amorphous indium gallium oxide with an atomic In:Ga ratio of 2:1, Ga atom (bonded to 5 O; 3.50 Å from the defect) at interstitial H (charge +1; as a hydroxyl; nearest metals In at 2.3 Å, In at 2.6 Å, In at 2.7 Å, In at 2.7 Å and Ga at 3.0 Å) by LAK on r²SCAN geometries (remark: such values missed their lab check; a learned potential made the glass) => quadrupole coupling C_Q of ⁷¹Ga 9.1 MHz
anatase TiO2 with 1 Sc for Ti and 1 V for Ti in 16 formula units, lowest arrangement found, stress-free, space group P1 by r²SCAN+rVV10 (remark: not checked against measurements) => shortest lattice constant 3.782 Å, middle lattice constant 3.796 Å, longest lattice constant 9.522 Å, volume per formula unit 34.18 Å³, largest displacement from an ideal site 0.23 Å
Al2O3 on cation-terminated In0.5Ga0.5As(001), added Si atom (bonded to 1 O at 1.70 Å and 1 As at 2.50 Å with an angle of 103°; 0.2 Å into the In0.5Ga0.5As from the interface) at a Ga dangling bond (backed by two As and one O) with Si in place of the Ga (charge 0; 0.2 Å into the In0.5Ga0.5As from the interface) in a stack by PBEsol ΔSCF on HSE06 geometries (remark: atoms' shifts narrowly missed their lab check; one small model of the interface; the alloy is an ordered stand-in) => core-level Si 2p binding energy (from the valence band maximum of In0.5Ga0.5As, calibrated to one measured line) 100.53 eV
short-circuited MoN(0001)/Pca2_1-HfO2(001)/MoN(0001) heterostructure with each electrode terminated by its Mo plane, tFE = 8 cation layers, MoN (NiAs type) strained to the FE, abrupt interfaces, single domain, P referenced to Fm-3m fluorite by spin-polarized r²SCAN+rVV10 on geometries relaxed without spin (remark: the same calculation in r2SCAN+rVV10 missed its lab check; the electrode is strained by up to 5.7%; includes any change in the interface's bonding) => change in the electron barrier on polarization switching (pointing away from the electrode minus toward it) -0.66 eV
Cu(dmap)2(ads) → Cu(CH3N(CH3)CH2C(CH3)O)(dmap)(ads) + H(ads) on θ-CuAl2(001) with Al termination and 5.5 C2H5/nm² preadsorbed, 1.83 nm² cell, dmap: 1-dimethylamino-2-propoxide by RPBE//rev-vdW-DF2 (remark: the surface itself rearranges; the layer rearranges into a higher form than its reference, and a lower one may exist; an adsorbed state may be short-lived; it may split as it lands; the reactant is unbound in this method, so this means little) => activation barrier from the adsorbed reactant 2.22 eV
amorphous In-Ga-Zn oxide (In:Ga:Zn = 2:1:1), In atom (bonded to 5 O at 2.05 to 2.20 Å), defect-free, quenched sample 8 by r2SCAN (remark: such values missed their lab check, which had only other elements; a learned potential made the glass; the sign means little, as η is near 1) => quadrupole coupling C_Q of ¹¹⁵In -284 MHz, field-gradient asymmetry η 1
amorphous In-Ga-Zn oxide (In:Ga:Zn = 1:3:6), O atom (of a hydroxyl; neighbours Zn at 1.99 Å (which has 4 O), Zn at 2.01 Å (4 O), Zn at 2.04 Å (4 O); H at 0.971 Å; 0.97 Å from the defect) at interstitial H (charge +1; as a hydroxyl; nearest metals Zn at 2.5 Å, Zn at 2.5 Å, Zn at 2.6 Å, Ga at 3.1 Å and In at 3.6 Å) by HSE06 on r²SCAN geometries (remark: such values missed their lab check; a learned potential made the glass; includes a lasting rearrangement of the glass) => quadrupole coupling C_Q of ¹⁷O -6.50 MHz, field-gradient asymmetry η 0.32
gaseous ScCp3, name: tris(cyclopentadienyl)scandium by G0W0@ωB97X-D3(BJ)//ωB97X-D3(BJ) (remark: not checked against measurements) => binding energy of occupied level 7 (counted from the highest, with levels of like energy grouped) 13.1 eV, binding energy of occupied level 8 (counted from the highest, with levels of like energy grouped) 13.5 eV, binding energy of occupied level 9 (counted from the highest, with levels of like energy grouped) 13.6 eV, binding energy of occupied level 10 (counted from the highest, with levels of like energy grouped) 17.0 eV, binding energy of occupied level 11 (counted from the highest, with levels of like energy grouped) 17.5 eV, binding energy of occupied level 12 (counted from the highest, with levels of like energy grouped) 17.5 eV
GaN, phosphorus–lithium defect pair (P_N–Li_Ga), charge +1, spin 1/2, about C1 symmetry, nucleus: Ga with 4 N at 1.93 to 1.99 Å, 3.01 Å from the atom with the most spin by PBEsol on HSE06 geometries (remark: this charge is never the stable one) => quadrupole coupling eQVzz/h of ⁶⁹Ga 15.5 MHz, net spin on the atom (in its Voronoi cell) 0.004 electrons
α-cristobalite SiO2(101) with 4.9 single silanols per nm², band of the symmetric C-H stretch of CH3 bonded to Si (2 modes per cell) at the reacting site after the step O-H* + SiMe3(NC4H8) → O-SiMe2(NC4H8)* + CH4, 1.6 nm² cell by PBEsol (remark: such values missed their lab check in r2SCAN+rVV10; the product may have lower forms) => harmonic wavenumber (intensity-weighted mean) 2949 cm-1
gas-phase oxidative addition Rh(MeCp) + CH3OH → RhH(CH3O)(MeCp) by PBE0-D3(BJ)//ωB97X-D3(BJ) (remark: the same calculation in ωB97M-V missed its lab check on activation energies) => activation enthalpy at 298 K (from separated reactants, triplet path) 26.9 kJ/mol
Si–Ge bond cleavage in SiH3-GeH3 (a cluster model of SiGe) by HF together with H3O⁺ in aqueous solution, 3 extra explicit H2O, [preassociated etchant] = 1 M, direct route, no adduct by r²SCAN-D4/SMD//B3LYP-D4 (remark: this method missed its lab check; ωB97M-V's barriers for Ge and SiGe are far above those from measured etch rates) => Gibbs energy barrier at 25 °C (largest rise from the reactants or any minimum reached first) 118.2 kJ/mol, log10 of the Eyring rate per bond in s⁻¹ (25 °C, 1 mol/L of preassociated etchant) -7.9
pristine Pd(111), ordered monolayer of the thiol C8H18S (R-SH → RS* + ½ H2, R = octyl), 4.36 molecules per square nanometre, with 2 in the computational cell by optB88-vdW on rev-vdW-DF2 geometries (remark: not checked against measurements; r2SCAN+rVV10's magnetism here may be an artefact; noisy by about 0.05 eV) => work function of the uncoated surface 5.57 eV
a-AlN, reaction Al-N + H2S → Al-SH + H-N of one molecule with one Al-N bond, reaction at the bond whose TS lies lowest of those examined by r²SCAN+rVV10 (remark: barely checked against measurements; a learned potential made the glass; probably about 0.2 eV too low, to judge by coupled cluster on molecules; the search is unsure in glasses with a metal; the molecule may have easier ways to react; the attacked bond doesn't fully break) => activation barrier (from the molecule's lowest state beside the bond) 0.59 eV
Al3Hf (space group I4/mmm), free-standing 0.44 nm diameter [001] nanowire, D022 structure, 8 atoms per repeat, as Al6Hf2, 300 K, current along the wire by PBEsol on rescaled r²SCAN geometries (remark: not checked against measurements; partly reconstructed from the ideal cut; very sensitive to the Fermi level) => ballistic conductance 1.15 G₀, ballistic conductance per cross-sectional area 0.581 ×10¹⁵ S/m², ratio to the bulk's ballistic conductance per area 1.23, ratio to the bulk's conductivity (at the same constant relaxation time) 0.850, share of the ballistic conductance in the majority spin channel 45 %
aqueous conversion of [Y(C3H2O4)2(H2O)5]⁻ (square antiprismatic, singlet, ligand bound by 3 carboxyl O) to [Y(C3H2O4)2(H2O)4]⁻ (dodecahedral, singlet, ligand bound by 4 carboxyl O), balanced by liquid water; ligand, in any protonation state: malonate by PBE0-D3(BJ)/SMD//B3LYP-D4 with no outer waters (remark: not checked against measurements) => standard Gibbs energy change at 25 °C -2.2 kJ/mol
tetragonal PbTiO3(001) thin film (space group P4mm) with silver (001) top and bottom electrodes shorted together, 16 cation planes thick, ending in TiO2 below and PbO above, fcc Ag strained to fit the film, abrupt single-domain model, polarized toward the top interface, reached by spontaneous reversal from the opposite polarity, at the interface that the polarization points toward by r²SCAN+rVV10 (remark: not checked against measurements; the electrode is strained by up to 5.0%; the film reconstructed here) => areal density of contacts from the film's Pb to the electrode's Ag 6.6 per nm², shortest length of contacts from the film's Pb to the electrode's Ag 2.82 Å, mean length of contacts from the film's Pb to the electrode's Ag 2.82 Å
amorphous In2O3, In atom (with a share of the trapped electrons; neighbours O at 2.08, 2.09, 2.15 and 2.47 Å; nearest metal In at 2.82 Å; 4.18 Å from the defect) at interstitial H (charge -1; as a hydroxyl; nearest metals In at 2.5 Å, In at 2.6 Å, In at 2.8 Å, In at 2.9 Å and In at 3.3 Å) by r2SCAN (remark: a learned potential made the glass; it may ionize in a larger cell; metals trap two of the electrons, and in HSE06 such forms are almost never as stable as charge +1) => gain of s electrons in the atom's sphere (relative to the same atom without the defect) 0.12
rutile-structured TiO2 with P-for-Ti and N-for-O substitutions (1 and 1, respectively, per 16-f.u. supercell), lowest in energy of the arrangements tried, relaxed to σij = 0, Cm space group, indexed on the ideal rutile cell with a ≤ b by LDA (remark: not checked against measurements; the rutile cell is partly reconstructed; the rutile cell can't hold a distortion that may lower it) => lattice constant a 4.563 Å, lattice constant b 4.615 Å, lattice constant c 2.921 Å, volume per formula unit 30.76 Å³
SiH3SiHSiH3 adsorbate on RuSi(110) in the CsCl structure, terminated by both Ru and Si, carrying 12.3 preadsorbed O per nm², surface cell area 0.97 nm² by r²SCAN+rVV10//rev-vdW-DF2 (remark: the same calculation in rev-vdW-DF2 missed its lab check on clean surfaces; the surface itself rearranges; the layer rearranges into a lower form than its reference; the search may have missed a lower arrangement of the layer; may include a further rebuilding of the surface) => formation energy (against SiH4(g) and H2(g)) -0.89 eV
gas-phase dissociative electron attachment e⁻ + BPhCl2 → BCl2 + Ph⁻ by CCSD(T)//ωB97X-D3(BJ) (remark: not checked against measurements) => thermochemical threshold energy at 0 K 4.01 eV
Si–Sb bond cleavage in SiF3–SbH2 (cluster model of Sb-doped Si) by aqueous HF2⁻, 3 added explicit waters, c(etchant) = 1 mol/L, along the associative path by PBE0-D3(BJ)/SMD//B3LYP-D4 (remark: this method missed its lab check) => Gibbs energy of the fourth transition state relative to the separated reactants (H transfer, 25 °C) -6.9 kJ/mol, Gibbs energy of the product complex relative to the separated reactants (25 °C) -97.8 kJ/mol
amorphous Si40C44H60 (SiC:H, [H] = 42 at.%), reaction Si-CH3 + CH3OH → Si-OCH3 + CH4 of one molecule with one Si-CH3 bond, one representative 1.89 Å Si–C bond, attacked Si bonded to 4 C, leaving C bonded to 3 H and 1 Si at 111°, 111° and 112° to the bond, product state by r²SCAN+rVV10 (remark: the glass is a bond-switching model) => distance from the attacked Si to the molecule's O 1.66 Å
antiferrodistortive SrTiO3, titanium-site cobalt, charge -2, spin 3/2, about Ci symmetry, nucleus: Co with 6 O at 2.05 Å, part of the defect and with the most spin by DD-PBE0 on HSE06 geometries (remark: transition-metal guests' couplings missed their lab check; some of the distortion may be the host's own; the orbital term is left out, and may be large) => isotropic ⁵⁹Co hyperfine coupling a -164 MHz, axial ⁵⁹Co hyperfine coupling b (A∥ = a + 2b) 32.0 MHz
m-ZrO2, vacancy–lanthanum defect pair (V_O–La_Zr), charge 0, spin 1/2, on the O site with 3 Zr at a mean 2.09 Å, about C1 symmetry, nucleus: O with 3 Zr at 2.09 to 2.16 Å and 1 La at 3.13 Å, 4.63 Å from the atom with the most spin by PBEsol on HSE06 geometries => isotropic ¹⁷O hyperfine coupling a -4.40 MHz, axial ¹⁷O hyperfine coupling b (A∥ = a + 2b) -1.68 MHz, quadrupole coupling eQVzz/h of ¹⁷O -1.27 MHz, net spin on the atom (in its Voronoi cell) 0.034 electrons
gas-phase ion-pair formation e⁻ + Hf(OMe)4(thf) → Hf(OMe)4⁻ + THF⁺ + e⁻, thf: tetrahydrofuran by PBE0-D3(BJ)//ωB97X-D3(BJ) (remark: not checked against measurements) => thermochemical threshold energy at 0 K 10.23 eV
diffusion of the interstitial C along the coincidence interface of C54 TiSi2(001) with bcc Ta(110), matched at 6:15 surface cells, rotated by 10.7°, Ta strained by 1.6% and 0.2%, with a the shortest axis and c the longest by RPBE (remark: the same calculation in r2SCAN missed its lab check; an idealized interface; the defect probably lies lower away from the interface) => migration barrier (along [110]) 1.72 eV, migration barrier (in the plane, perpendicular to [110]) 1.72 eV, migration barrier in the easiest direction minus the bulk's 0.88 eV, migration barrier in the easiest direction minus the bulk's, plus the segregation energy -2.25 eV
the gas-phase ligand exchange NiCp(NO) + AlCl3 → NiCl(NO) + AlCpCl2 by transition-state theory with Eckart tunneling on r²SCAN-D4//ωB97X-D3(BJ) (remark: not checked against measurements; in ωB97M-V at 300 °C it's limited by the products' separation, so only an upper bound; spin-contaminated; one step's saddle wasn't found in DFT; overstated, as the saddle lies below the reactants) => log10 of the rate constant in cm³ molecule⁻¹ s⁻¹ (100 °C, high-pressure limit) -24.1, log10 of the rate constant in cm³ molecule⁻¹ s⁻¹ (200 °C, high-pressure limit) -20.7, log10 of the rate constant in cm³ molecule⁻¹ s⁻¹ (300 °C, high-pressure limit) -18.5, log10 of the rate constant in cm³ molecule⁻¹ s⁻¹ (400 °C, high-pressure limit) -17.0
rutile SnO2 (space group No. 136), tin-site cadmium, charge +1, spin 3/2, about C1 symmetry, nucleus: Sn with 6 O at 2.01 to 2.11 Å, 2.11 Å from the atom with the most spin, mean of 2 alike by PBEsol on HSE06 geometries (remark: another electronic state than HSE06's) => net spin on the atom (in its Voronoi cell) -0.004 electrons
gaseous Si(CH2SiMe3)F3, name: trifluoro(trimethylsilylmethyl)silane by CCSD(T)//ωB97X-D3(BJ) (remark: the ion is at best metastable; a dipole-bound anion wouldn't show in this basis) => adiabatic electron affinity -0.92 eV
OH-terminated amorphous InGaZnO4 (6.9 OH nm⁻²), band of the bend of OH bonded to two Zn (mixed with the bend of OH bonded to Ga; the higher in wavenumber of 2 such; one mode per cell) at the reacting site before the step O-H* + O-SiH2(NEt2)* → (O)2SiH2* + HNEt2 (earlier: SiH2(NEt2)2 binds at O-H and loses NEt2 as HNEt2), cell area 1.2 nm² by r²SCAN+rVV10 (remark: such values missed their lab check in r2SCAN+rVV10; one small patch, and a learned potential made the glass) => harmonic wavenumber 884 cm-1, harmonic wavenumber with D in place of H 658 cm-1
diamond cubic Si (space group Fd-3m), Ga on Si's site next to interstitial Ni, charge 0, spin 1/2, about Cs symmetry, nucleus: Ni with 5 Si at 2.31 to 2.36 Å and 1 Ga at 2.37 Å, part of the defect and with the most spin by HSE06 (remark: transition-metal guests' couplings missed their lab check; much of the isotropic part may be the PAW potential's error; the orbital term is left out, and may be large) => principal ⁶¹Ni hyperfine value (smallest in size) 7.84 MHz, principal ⁶¹Ni hyperfine value (middle in size) 8.93 MHz, principal ⁶¹Ni hyperfine value (largest in size) 149 MHz, core-polarization part of the isotropic ⁶¹Ni hyperfine coupling 47.1 MHz